Calculated properties

transition-state theory on r²SCAN+rVV10 gives the reaction Cl* + BuSH → SBu* + HCl (BuSH = butanethiol) on Cl-covered m-HfO2(-111) (terminal: 2.3 nm⁻², bridging: 6.9 nm⁻²) (supercell area 1.31 nm², p_gas = 10 Pa) (remark: this method missed its lab check on sticking probabilities; includes the strain of a crowded layer) a Arrhenius activation energy of the reaction from the adsorbed state (250 °C) of 1.67 eV, a log10 of the prefactor of the reaction from the adsorbed state in s⁻¹ (250 °C) of 11.1, a log10 of the rate constant of the reaction from the adsorbed state in s⁻¹ (250 °C) of -5.0, a log10 of the reverse rate constant in s⁻¹ (250 °C) of 1.2 and a log10 of the reaction probability per collision (250 °C) of -17.9.

ωB97M-V//ωB97X-D3(BJ) gives the gas-phase reaction e + GaFBr2 → GaFBr + Br⁺ + 2e (remark: not checked against measurements) a thermochemical threshold energy at 0 K of 15.13 eV.

r²SCAN+rVV10 gives a Hf atom (in Cl3H2HfO3Ti; bonded to 3 O, and to 2 O of the surface) of the adsorbed product of the step Hf-O-H* + TiCl4 → Hf-O-TiCl3* + HCl (earlier: HfCl4 binds at O-H and loses Cl as HCl, then H2O replaces the grafted group's Cl with OH, releasing HCl (three times)) on α-cristobalite SiO2(101) slab with single (Q3) silanols at a coverage of 4.9 nm⁻² (coverage = 0.61/nm2) (remark: the product may have lower forms) a shortest bond length Hf-O of 1.95 Å, a longest bond length Hf-O of 2.04 Å, a shortest bond length Hf-O (to the surface) of 1.92 Å, a longest bond length Hf-O (to the surface) of 2.26 Å and a height above the adsorbate-free surface's top heavy atom of 1.1 Å.

r²SCAN+rVV10 gives the reaction P=O + H2O → P(OH)-OH of one molecule with one P=O bond in BPSG with an atomic ratio B:P:Si = 3:2:14 (modeled as Si28B6P4O75) (at one 1.46 Å P=O bond of the attacked PO4 unit, selected for low transition-state energy, the doubly bonded O bound to 1 P) (remark: not checked against measurements; the glass is a bond-switching model) an energy of the molecule beside the bond before it reacts (relative to the free gas and the empty glass) of -0.22 eV.

ωB97X-D3(BJ) gives gaseous GeCl2I (name: dichloroiodogermyl radical) a zero-point energy of 0.092 eV.

DD-PBE0 on HSE06 geometries predicts that the V_{Al}–N_{O} pair in sapphire (Al2O3) (charge -1, spin 1/2, about C1 symmetry, nucleus: Al with 5 O at 1.82 to 2.02 Å and 1 N at 2.00 Å, 2.0 Å from the atom with the most spin) (remark: the isotropic part lacks core polarization) has an isotropic ²⁷Al hyperfine coupling a of -22.8 MHz and an axial ²⁷Al hyperfine coupling b (A∥ = a + 2b) of 1.40 MHz.

DFT-r2SCAN predicts that the bcc Mo(110) / Ti-terminated Mn5Si3-type Ti5Si3(10-10) junction (sequence from the lowest layer up, 11:2 near-coincidence of surface cells, strains within 1.1%, 8° rotation between one crystal's close-packed rows and the next's) (remark: an idealized interface) has an interlayer spacing (between the lower Mo and the upper Ti5Si3) of 2.25 Å, a shortest Mo-Si distance (between the lower Mo and the upper Ti5Si3) of 2.63 Å and a shortest Mo-Ti distance (between the lower Mo and the upper Ti5Si3) of 2.41 Å.

DFT-r2SCAN predicts that one F atom replacing one O atom in a-InGaZnO4 (charge +1, as a fluoride ion, with F bonded to Zn at 2.03 Å, In at 2.23 Å, In at 2.34 Å, In at 2.62 Å) (remark: a learned potential made the glass) has a highest harmonic wavenumber of the defect's atoms, with the host held of 395 cm-1 and a Bader charge of that F of -0.80 e.

DFT-r2SCAN predicts that an extra In atom in silicon-rich hydrogenated amorphous silicon nitride (SiN:H) with 13% H (charge +1, mean over cells) (remark: the glass is a bond-switching model; an electronic state is unsure) has a net spin moment (at the transition state of migration) of 0 μB, a distance from In to its nearest atom (at the transition state of migration) of 2.18 Å and a strain energy of the glass (at the transition state of migration) of 1.80 eV.

r²SCAN on r²SCAN+rVV10 geometries gives one CH4 molecule in amorphous SiOCN with 11% H (modelled as Si40O40N18C10H14) (remark: not checked against measurements; the glass is a bond-switching model) a barrier to permeation (highest point of the easiest path through the glass, relative to the free gas, median over 5 cells) of 1.52 eV and a barrier to diffusion (highest point of the easiest path through the glass, relative to the lowest site, median over 5 cells) of 1.64 eV.

HSE06 (partly with r²SCAN force constants) + T-matrix and Boltzmann transport predicts that Sn on P's site in zinc-blende BP (F-43m) (charge -1, no free-carrier scattering, 1e20 defects/cm³) (remark: the same calculation in r2SCAN missed its lab check on dopants that give free carriers) has a lattice thermal conductivity at 300 K (free paths limited by boundaries to 20 nm) of 28.0 W/(m K), a lattice thermal conductivity at 300 K (free paths limited by boundaries to 100 nm) of 61.7 W/(m K) and a lattice thermal conductivity at 300 K (free paths limited by boundaries to 1000 nm) of 97.8 W/(m K).

optB88-vdW//r²SCAN+rVV10 predicts that trichloro(cyclopentadienyl)hafnium adsorbed on a full inhibitor layer of butanethiol (bound by BuSH → C4H9* + S* + ½ H2; 2.7 per nm²), less one molecule per cell, on bare tungsten(110) (slab cell with a surface area of 1.48 nm²) (remark: not checked against measurements) has a molecular adsorption energy (negative if bound) of -1.65 eV.

r²SCAN ΔSCF on r²SCAN+rVV10 geometries gives a Cl atom (in Cl4Mo; bonded to Mo, and to Cu of the surface; one of 2 alike) of the adsorbed product of the step MoCl5 → MoCl4* + Cl* on clean (111) surface of copper (coverage = 1.14/nm2) (remark: not checked against measurements; the product may have lower forms) a core-level Cl 2p3/2 binding-energy shift (relative to Cl bonded to H in gaseous HCl, after adding the adsorbate-free surface's work function) of -4.23 eV, an initial-state part of the Cl 2p3/2 shift (relative to Cl bonded to H in gaseous HCl, after adding the adsorbate-free surface's work function) of -0.09 eV and a final-state (screening) part of the Cl 2p3/2 shift (relative to Cl bonded to H in gaseous HCl, after adding the adsorbate-free surface's work function) of -4.14 eV.

scalar-relativistic CCSD(T) predicts that a two-atom system of uncharged B and Te in free space (energy: CM frame, scattering: classical, potential: repulsive part, state: lowest found) (remark: not checked against measurements) has a momentum-transfer cross section (at 100 eV) of 2.81 Å², a momentum-transfer cross section (at 300 eV) of 1.54 Å², a momentum-transfer cross section (at 1000 eV) of 0.709 Å² and a momentum-transfer cross section (at 3000 eV) of 0.298 Å².

r²SCAN with HSE06 band edges predicts that the Li_{Ge} defect in GeSi3 (P-4m2, tetragonal) (atomically ordered alloy) (remark: a further charge may be stable; this method missed its lab check) has a highest stable charge of 0.00 e.

r²SCAN+rVV10 gives a C atom (in C2H5O; bonded to 2 H, O and C) of reacted Si(OEt)4 (split into C6H15O3Si (on Mo and O) and C2H5O (on Mo)) on Mo(110), with half a layer of O in threefold hollows (2×1) (coverage 0.89 per nm²) (remark: other products may be lower) a bond length C-H of 1.09 Å, a bond length C-O of 1.45 Å, a bond length C-C of 1.51 Å and a height above the adsorbate-free surface's top heavy atom of 1.7 Å.